r2SCAN meta-GGA run on a-In–Ga–Zn–O with cation ratio In:Ga:Zn = 5:1:6, In atom (with a share of the trapped electrons; neighbours O at 2.08, 2.11 and 2.18 Å; nearest metal In at 2.96 Å; 1.5 Å from the defect) at an O vacancy (charge 0; the missing O was bonded to 3 In; nearest metals In at 1.5 Å, In at 2.2 Å, In at 2.6 Å, In at 3.5 Å and Zn at 3.5 Å) (remark: a learned potential made the glass; includes a lasting rearrangement of the glass) finished: change in s-orbital occupation in the atomic sphere relative to the same atom in the defect-free structure = 0.14
transition-state theory on rev-vdW-DF2//r2SCAN+rVV10 run on α-cristobalite SiO2(101) with 4.9 single silanols per nm², reaction O-GeMe3* + O3 → O-GeMe2(OOOMe)* (oxidant's insertion; following O-H* + GeMe4 → O-GeMe3* + CH4; the grafted Ge is bonded to one O of the surface), 1.63 nm² cell (remark: not checked against measurements; one determinant describes ozone poorly) finished: decadic logarithm of the rate per available site in 1/s, from the gas phase over the barrier, at 1 Torr and 100 °C = -8.7, decadic logarithm of the rate per available site in 1/s, from the gas phase over the barrier, at 1 Torr and 200 °C = -6.5, decadic logarithm of the rate per available site in 1/s, from the gas phase over the barrier, at 1 Torr and 300 °C = -5.1, decadic logarithm of the rate per available site in 1/s, from the gas phase over the barrier, at 1 Torr and 400 °C = -4.0, log10 k_ads→TS (k in s⁻¹) at 100 °C = -1.5, log10 k_ads→TS (k in s⁻¹) at 200 °C = 1.2
DFT (PBEsol) run on a single F adatom on Mo(100) finished: closest Mo separation at the energetically most favourable adsorption site = 2.11 Å, adsorption height at the most stable site, measured from the clean surface's topmost atom = 1.54 Å, net Bader charge at the lowest-energy adsorption site = -0.71 e, abs(ms) of the adatom from Hirshfeld partitioning, lowest-energy adsorption site = 0.00 Bohr magnetons
harmonic transition-state theory on rev-vdW-DF2 run on reaction Ni(Me-amd)2* → Ni(CH3NC(CH3)NCH2)(Me-amd)* + H* on Al/Ni-terminated NiAl(110) precovered with 21.9 Ni per nm², 1.64 nm² cell, Me-amd: N,N'-dimethylacetamidinate (remark: this method missed its lab check on clean surfaces' barriers; the program warned about an electronic state; may be too fast, as any rise to the separated fragments isn't counted) finished: log10 γ at 300 °C, γ = reaction probability per gas-surface collision = 0.0